Simulation summary

HSE06 ΔSCF on r2SCAN+rVV10 geometries predicts that a Mo atom (in ClMoO2; bonded to 2 O and Cl, and to O of the surface) of reacted MoO2Cl2 (split into ClMoO2 (on In and O) and Cl (on In)) on clean bixbyite In$_{2}$O$_{3}$(111) surface (adsorbed at an areal density of 0.56/nm²) (remark: its lab check passed, but had no case like this; its calibration, in a metal, may not carry over; other products may be lower; less sure, as electrons probably drifted into a level that the hole pulls down; functionals disagree widely; less sure for a transition metal in a compound) has a Mo 3d5/2 core ionization energy (relative to the vacuum level of the surface with no adsorbate, calibrated using one experimental peak) of 238.62 eV.

HSE06 on r2SCAN+rVV10 geometries gives a free-standing (001) slab of polar orthorhombic (Pca21) HfO$_{2}$ with 8 cation layers (polarized along c, with F⁻ adsorbates on the positive surface and fluorine substituted for oxygen on the negative, each at a coverage of 1 per 26 Å²) (remark: this method missed its lab check; the k-mesh can miss a band edge) an ionisation energy I from bulk E$_{v}$ at the surface with positive bound charge of 7.63 eV and an IP (bulk VBM, P⁻ surface) of 8.30 eV.

r2SCAN-D4//ωB97X-D3(BJ) gives the gas-phase electron-impact dissociative ionization MoSCl + e⁻ → S⁺ + MoCl + 2e⁻ (remark: not checked against measurements) a thermochemical onset at 0 K of 14.89 eV.

HISS predicts that a C3≡Si• dangling bond near the SiO$_{2}$/4H-SiC(1$\bar{1}$00) interface (0.2 Å into the 4H-SiC from interface 1, total charge 0, reaction: Si• + H2 → Si-H + H) (remark: one path at one site in one model; the end was held apart, and is no minimum; the same calculation in HSE06 missed its lab check) has an energy of the final state relative to the initial state of 0.91 eV.

r2SCAN+rVV10 on r2SCAN geometries predicts that Na_i in amorphous Al$_{3}$O$_{3}$N (defect charge +1, ensemble average over cells) (remark: not checked against measurements; a learned potential made the glass; a lower path may be missing) has a migration energy barrier to a distance of 10 Å, referenced to the lowest site of 2.90 eV.

PBE0-D3(BJ)//ωB97X-D3(BJ) predicts that gaseous CuCl(OH)⁺ (triplet, cation of: chloro(hydroxo)copper) (remark: the singlet is spin-contaminated, so the true gap is probably about twice this; a ground state's spin is unsure) has a singlet–triplet electronic energy gap (E$_{S}$ − E$_{T}$) of 0.11 eV.

PBEsol ΔSCF on r2SCAN geometries predicts that interstitial N in α-Al2O3 (R-3c) (charge +3, atom: N with 3 O at 1.42 to 1.46 Å and 2 Al at 2.19 to 2.29 Å, part of the defect) (remark: such values missed their lab check; metastable, as the same atoms form a lower defect) has a N 1s binding energy minus that of nitrogen substituting for oxygen in charge state -1 of 11.23 eV.

r2SCAN ΔSCF on r2SCAN+rVV10 geometries predicts that an S atom (in CH3S; bonded to C, and to 3 Mo of the surface) of reacted MeSH (split into CH3S (on Mo) and H (on Mo)) on Mo(110)-(2×1) with 0.5 ML of O in threefold hollow sites (adsorbed at an areal density of 0.89/nm²) (remark: its lab check passed, but had no case like this; other products may be lower) has a S 2p3/2 binding energy (referenced to the Fermi level, calibrated to one measured line) of 162.29 eV.

DFT-r2SCAN gives N on O's site next to N on O's site in anatase TiO2 (I41/amd) (in its lowest form at each charge) (remark: not checked against measurements) an Ω$_{rel}$ for q = +2 with E$_{F}$ at the valence-band maximum of 12.5 Å^3, a relaxation volume for q = +2, E$_{F}$ at the CBM of 11.4 Å^3, a slope of defect formation energy vs. (001) biaxial tensile strain, charge state +2, Fermi level at VBM of -52 meV/%, a strain derivative of the defect formation energy for uniaxial stress along [100] (tensile strain positive), charge state +2, E$_{F}$ at the VBM, minimum over defect orientations of -98 meV/% and a maximum strain derivative of the defect formation energy over orientations, uniaxial tension along [100], charge state +2, Fermi level at the VBM of 55 meV/%.

LAK on r2SCAN geometries predicts that an O atom (neighbours Zn at 1.93 Å (which has 4 O), Zn at 1.95 Å (4 O), Zn at 1.95 Å (4 O), Zn at 2.31 Å (5 O); 2.36 Å from the defect) with the most spin in its sphere at interstitial H (charge 0; as H on metal; nearest metals Zn at 1.8 Å, Zn at 2.0 Å, In at 2.4 Å, Zn at 2.6 Å and In at 3.0 Å) in amorphous indium gallium zinc oxide with an atomic ratio of In:Ga:Zn = 1:1:4 (remark: a learned potential made the glass; the structure isn't a minimum in HSE06; this form is never the stable one in HSE06) has an isotropic hyperfine interaction constant of the ¹⁷O nucleus of -44.0 MHz, a smallest-magnitude principal value of the ¹⁷O hyperfine tensor of -8.0 MHz, an intermediate-magnitude principal value of the ¹⁷O hyperfine tensor of -8.0 MHz and a ¹⁷O hyperfine coupling A$_{zz}$ (largest-magnitude principal value) of -117 MHz.

r2SCAN+rVV10 predicts that a short-circuited metal-ferroelectric-metal capacitor with (001)-oriented Pca21 Hf$_{0.5}$Zr$_{0.5}$O$_{2}$ and RhAl(110) electrodes (8 cation planes thick, ordered alloy, CsCl-type RhAl strained to fit the film, abrupt single-domain model, polarization counted from cubic fluorite, polarized from bottom to top, with one O moved from the film's outermost layer into the electrode at the bottom interface, one per 79 Å², neutral cell, planes counted from the interface that the polarization points away from) (remark: not checked against measurements; an electrode reconstructed) has a layer-projected DOS at the Fermi energy, cation layer 7 of 0.0037 per eV per cation and a layer-projected DOS at the Fermi energy, cation layer 8 of 0.074 per eV per cation.

rev-vdW-DF2 predicts that the surface reaction Si$_{2}$H$_{6}$(ads) + Cl(ads) → SiH$_{3}$SiH$_{2}$(ads) + HCl(ads) on Si-terminated hexagonal MoSi$_{2}$(10$\bar{1}$1) has a Si–H distance in the transition state, breaking bond of 2.06 Å, a H–Cl distance in the transition state, forming bond of 1.59 Å, an absolute value of the transition-state imaginary frequency, frozen slab of 641 cm-1, a net atomic Bader charges summed over the adsorbate in the transition state of -0.20 e and a ΔE$_{ZPE}$‡ for the forward reaction of -0.12 eV.

rev-vdW-DF2//r2SCAN+rVV10 gives the reaction SiCl4 → SiCl3* + Cl* on bare Si(100) in the p(2×2) buckled-dimer reconstruction (1.18 nm² supercell) (remark: not checked against measurements; the path was followed in a higher electronic state) an adsorbed-product state energy with respect to the isolated reactants of -2.11 eV.

transition-state theory with Eckart tunneling on ωB97M-V//ωB97X-D3(BJ) gives the gas-phase ligand exchange MoO2Cl2 + SiH2Cl2 → MoH(O)2Cl + SiHCl3 (remark: not checked against measurements) a log10 per-collision reaction probability (HPL, 100 °C) of -20.3, a log10 per-collision reaction probability (HPL, 200 °C) of -17.2, a log10 per-collision reaction probability (HPL, 300 °C) of -15.2 and a log10 per-collision reaction probability (HPL, 400 °C) of -13.8.

DFT-HSE06 predicts that interstitial Pt in 4H-SiC (P63mc) (net spin 0 μB at charge 0 and 1 μB at charge -1) (remark: such values missed their lab check) has a lattice relaxation energy in charge state 0, starting from the relaxed structure of charge state -1 of 0.74 eV, a Huang–Rhys S of the final charge state 0 after a vertical transition at the geometry of charge state -1 of 24, a ħω_eff, charge state q = 0, along the 0/-1 configuration coordinate of 28 meV, a ħω_eff, charge state q = -1, along the 0/-1 configuration coordinate of 29 meV and a PL band width W(0 K) for hole capture by the -1 state of 0.38 eV.

RPBE//rev-vdW-DF2 predicts that Si2H6 adsorbed on Si-terminated NiSi2(111) (remark: the same calculation in rev-vdW-DF2 missed its lab check) has an adsorption energy E$_{ads}$ (negative = bound) of 0.20 eV and a formation energy referenced to gas-phase SiH$_{4}$ and H$_{2}$ of 0.32 eV.

r2SCAN+rVV10 predicts that single Cr atom on freestanding 1H-MoS$_{2}$ monolayer with two adjacent S vacancies in the top S layer (transition-state structure for through-plane migration across the sheet) has a sheet distortion energy (E$_{dist}$) of 3.58 eV.

HSE06 on r2SCAN geometries gives an O atom (bonded to 1 In and 2 Ga; 3.01 Å from the defect) at an O vacancy holding one H (charge +1; as H on metal; the missing O was bonded to 1 In, 1 Ga and 2 Zn; nearest metals Ga at 1.9 Å, Zn at 2.4 Å, Zn at 2.5 Å, In at 2.8 Å and Ga at 3.3 Å) in amorphous InGaZnO$_{4}$ cooled from the melt at 270 K/ps (remark: such values missed their lab check; a learned potential made the glass) a nuclear quadrupole coupling constant C_Q of ¹⁷O of 5.34 MHz.

r2SCAN+rVV10 gives the reaction Si-Si + H2O → Si-OH + H-Si of one molecule with one Si-Si bond in hydrogenated amorphous silicon carbide (a-SiC:H, 42 at.% H, Si$_{40}$C$_{44}$H$_{60}$ cell) (at one 2.4 Å bond picked as typical, with the attacked Si bonded to 1 H, 1 C and 2 Si, and the leaving Si to 3 C and 1 Si at angles of 89°, 111° and 119° to the bond, in the product) (remark: the glass is a bond-switching model) a Bader atomic charge Q of the attacked silicon centre of 1.93 e, a QTAIM charge of the leaving Si atom of 2.74 e, a Bader charge on the O atom of the molecule of -1.45 e and an AIM charge on the hydrogen atom being transferred of -0.70 e.

r2SCAN+rVV10 predicts that tetrakis(dimethylamido)hafnium adsorbed on a full inhibitor layer of (dimethylamino)trimethylsilane (bound by SiMe3(NMe2) + H* → SiC3H9* + C2H7N; 2.0 per nm²) on OH- and NH-terminated β-Si$_{3}$N$_{4}$(0001) (6.0 OH/nm², 6.0 NH/nm²) (1.50 nm² supercell) (remark: the slab has a lower form) has a minimum interatomic distance between Hf of the adsorbed molecule and H of the inhibitor layer of 3.25 Å, a height of the precursor's Hf relative to the undisturbed layer's topmost non-H atom of 4.1 Å and a sum of the Bader net atomic charges over the adsorbed molecule of 0.01 e.

PBEsol on r2SCAN geometries predicts that Rh solute atom at an Ru lattice site near the I2 SF on (0001) of ruthenium (P6$_{3}$/mmc) (remark: not checked against measurements) has a segregation energy at the site closest to the fault plane (negative = bound) of -0.148 eV.

RPBE//r2SCAN+rVV10 gives the reaction Cu* + I* + CO(g) → Cu vacancy + CuI(CO)(g) at a top Cu atom (originally bonded to 3 I) on CuI(110) (1.52 nm² surface cell) (remark: not checked against measurements; includes a rearrangement of the surface; the vacancy's form may be peculiar to r2SCAN+rVV10) a total reaction energy per atom removed of 0.05 eV.

DFT-r2SCAN gives 3C-SiC (space group F-43m) with 1.56% of the Si atoms replaced by Sn (7.6×10²⁰ cm⁻³) (non-SOC calculation, ordered array of neutral impurities, host at its undoped r2SCAN lattice constants) (remark: not checked against measurements) a free carriers per dopant in the host bands of 0.00.

HSE06 on r2SCAN geometries predicts that a Zn atom (bonded to 4 O at 1.87 to 2.10 Å) in non-crystalline In-Zn oxide of metal composition In:Zn = 1:3 (pristine, quenched model 2) (remark: such values missed their lab check; a learned potential made the glass) has a C_Q(⁶⁷Zn) of -27.6 MHz.